{"compound": "Bi2AsSb3Se4Te5", "system": "sheet", "method": "LDA", "mixing enthalpy ΔH_mix with respect to Bi3Sb3Se4Te5 and As3Sb3Se4Te5 in the same 2D structure [meV atom⁻¹]": 8.486}